Calculated properties

Calculations on ZnMg4STe2Se2 (P1, triclinic) with PBEsol+D3(BJ) yield an onset of strong absorption (10 per μm) of 3.243 eV, a reflectance at 589 nm of 22.06 %, a refractive index at 589 nm of 2.771, an extinction coefficient at 589 nm of 0.020, a refractive index at 193 nm of 2.047 and an extinction coefficient at 193 nm of 1.965. With PET-OMat-S (machine-learned potential), we obtain for Sc2Ni3Si (scandium nickel silicide) (P63/mmc, hexagonal) a volume of 13.8 Å³/atom. Calculations on Ta2NbRu3 (P4/mmm) with DFT-r2SCAN yield a lattice constant a of 3.067 Å, a lattice constant c of 10.17 Å, a density of 13.16 g/cm³, a mean distance to the nearest neighbour of 2.695 Å and a shortest distance between two atoms of 2.635 Å. Calculations on the (001) facet of Ba8AuIn2 intermetallic (C2/m, monoclinic) (15.1 Å film) with vdW-DF2 (remark: doubtful: the cells may differ in a second way, such as a distortion that only some of them made, so their differences needn't come from the stated change) yield a work function of 0.77 eV.